Calculated properties

crystal	space group	system	theory	remark	result
ZnTiN2	Pna21	-	PBEsol+DMFT	-	long-time d-shell moment in the paramagnet (maximum over sites) 0.000 μ_B; largest instantaneous d-shell moment m_inst 1.315 μ_B
Ta4Mo2RuCo	No. 166	-	PBEsol+DMFT	-	long-time d-shell moment in the paramagnet (maximum over sites) 0.826 μ_B; largest instantaneous d-shell moment m_inst 1.663 μ_B
ScInMnSe3	No. 63	(110) surface plane, 11.1 Å film	PBEsol+DMFT	not the ground state	long-time d-shell moment in the paramagnet (maximum over sites) 4.250 μ_B; largest instantaneous d-shell moment m_inst 4.316 μ_B
LaPtPdGa2	No. 129	-	PBEsol+DMFT	-	long-time d-shell moment in the paramagnet (maximum over sites) 0.015 μ_B; largest instantaneous d-shell moment m_inst 0.719 μ_B; quasiparticle mass enhancement 1.004